r²SCAN run on an O vacancy with Mg in place of Hf beside it near the interface of amorphous HfO2 on amorphous In2O3, 0.6 Å into the amorphous In2O3 from interface 1 (remark: one site in one model; the glass itself may hold the carrier; a nearby site is lower; a lower state of another sort isn't counted; involves a charge at which the stack's own anions bond to each other; the same calculation in HSE06 missed its lab check) finished: (+2/0) charge transition level above the VBM of amorphous In2O3 = 0.61 eV